Calculated properties

r²SCAN+rVV10 predicts that iron substituting for platinum in 1T-platinum disulphide [P3̄m1, No. 164] (16.7% Fe substitution) has a lattice constant a of 3.531 Å, a lattice constant c of 5.013 Å, a mean distance from the doped site to its 6 nearest neighbours of 2.304 Å and a change in volume per atom of -3.362 %.

PBEsol gives intermetallic Hf₇TiIr₄ [Imma, No. 74] (middle impurity pair) a density of states within about 0.4 eV of the Fermi level of 0.969 states/eV per atom.

PBEsol predicts that a neutral Hf vacancy (11-fold site) in Hf6NiTe2 [P31m] (27-atom cell) has a density of states within about 0.4 eV of the Fermi level of 0.669 states/eV per atom.

BEEF-vdW predicts that Sn₅CdTe₅S [Cm, No. 8] (remark: doubtful: the gap is so narrow that the bands may be inverted) has an electron effective mass of 0.25 m_e.

r²SCAN gives the (101) facet of lanthanum yttrium tin oxide (La₂Y₄Sn₃O₂) [I4/mmm, No. 139] (13.7 Å thick layer) a surface energy of 1.00 J/m2.

r²SCAN gives chlorine substituting for tellurium in Sn₂STe [Pmc2₁, No. 26] (on 1 of 8 sublattice sites) a substitution energy of -0.30 eV.

MACE-MPA-0 (machine-learned potential) predicts that intermetallic Ta₅Nb₆Pd [Immm, No. 71] has a shear modulus (Hill average) of 46.84 GPa, a Young's modulus (Hill average) of 130.1 GPa, a Poisson's ratio (Hill average) of 0.388, a longitudinal speed of sound in a polycrystal of 4.612 km/s, a transverse speed of sound in a polycrystal of 1.971 km/s and an elastic Debye temperature of 253.0 K.

r²SCAN+SOC gives a neutral indium vacancy in AlInAg₂Pd₂Zr₂ [P4̄m2, No. 115] (32-atom supercell) a density of states within about 0.4 eV of the Fermi level of 0.470 states/eV per atom.

SOGGA predicts that intermetallic ScPdGa (001) [Pnma, No. 62] (11.2 Å thick layer) (remark: doubtful: it includes the strain energy of another functional's geometry) has a surface energy of 2.04 J/m2.

PBEsol predicts that hafnium substituting for titanium in titanium selenide (Ti₃Se₄) [P6₃/m, No. 176] (on 1 of 12 sublattice sites) has a substitution energy of 0.04 eV.

HSE06 gives Cu2CdGeTe4 [I-42m] a theoretical gap between filled and empty levels of 0.634 eV.

evGW0@PBEsol gives RhTeBr [P3m1, No. 156] a theoretical band gap of 1.42 eV.